Simulation summary

Q: What does r²SCAN give for Au1 Ge1 Sc1 [P6₃mc]?
A: The percent change in lattice parameter a per 1% change in volume is 0.26 and the percent change in lattice parameter c per 1% change in volume is 0.49.